| Compound | System | Functional | Remark | pre-reaction adsorption energy (negative = energetically favorable) [eV] |
|---|---|---|---|---|
| (101) face of α-cristobalite (SiO₂) bearing 4.9 single silanols (≡Si–OH) per square nanometre | reaction O-AlMe2* + MeNH2 → O-AlMe(NHMe)* + CH4 (co-reactant's ligand exchange; following O-H* + AlMe3 → O-AlMe2* + CH4; the grafted Al is bonded to one O and one OH of the surface), 1.63 nm² supercell | rev-vdW-DF2//r2SCAN+rVV10 | not checked against measurements; includes a rearrangement of the surface | -1.14 |